Calculated properties

Task: estimate the r2SCAN result for the point defect Na_i in Mg3MoO6 (R3) (remark: with one Mg atom pushed out of its site).
Answer: binding energy of one added Na atom -0.11 eV, voltage for one added Na atom -0.11 V and volume that one added Na atom takes up 14.7 Å³

Q: What does r2SCAN give for interstitial Na in Zr4N3 (C2/m) (remark: with the framework broken)?
A: The binding energy of one added Na atom is -6.31 eV.

Task: estimate the r2SCAN result for the point defect Na_i in ordered Cd0.8Zn0.2O (R3m) (remark: may include the filling of a band, with the framework broken).
Answer: binding energy of one added Na atom 1.41 eV

Q: What does r2SCAN give for the point defect Na_i in silicon(IV) oxide (SiO2) (I-42d) (remark: may include the filling of a band)?
A: The binding energy of one added Na atom is -1.48 eV and the voltage for one added Na atom is -1.48 V.

Q: What does r2SCAN give for the point defect Na_i in calcio-olivine (calcium orthosilicate) (remark: may include the filling of a band)?
A: The binding energy of one added Na atom is -2.48 eV and the voltage for one added Na atom is -2.48 V.

Task: estimate the r2SCAN result for the point defect Na_i in lutetium molybdate (Lu2Mo3O12) (Pbcn) (remark: may include the filling of a band).
Answer: binding energy of one added Na atom 0.79 eV and voltage for one added Na atom 0.79 V

Q: What does r2SCAN give for the point defect Na_i in zirconium oxide (ZrO2) (Pca21) (remark: may include the filling of a band)?
A: The binding energy of one added Na atom is -3.93 eV and the voltage for one added Na atom is -3.93 V.

Q: What does r2SCAN give for interstitial Na in NiPdSi2 (P21/m) (remark: with the framework broken)?
A: The binding energy of one added Na atom is -2.05 eV.